Computed values

ordered Cd0.5Zn0.5In2O4 (No. 216), neutral interstitial O, 28-atom cell
functional: DFT (PBEsol)
calculated widest gap near the Fermi level: 0.325 eV
calculated gap between filled and empty levels: 0.261 eV

MgCd3Zn4O8 (P3m1), neutral Mg-on-Zn antisite (site 2 of 2), 32-atom cell
functional: HSE06@PBE
calculated widest gap near the Fermi level: 2.132 eV
calculated gap between filled and empty levels: 2.132 eV

MgZn5O6 (No. 157), Ga on the Zn site (site 2 of 2), 1 in 15
functional: PBE+D4
calculated widest gap near the Fermi level: 0.957 eV
calculated gap between filled and empty levels: 0.000 eV

ordered In0.5Ga0.25Al0.25P (No. 156)
functional: HSE03
calculated widest gap near the Fermi level: 1.273 eV
calculated gap between filled and empty levels: 1.273 eV
measured: In0.5Ga0.25Al0.25P (alloy, F-43m): band gap = 2.25 eV (disordered alloy, at direct-indirect crossover composition)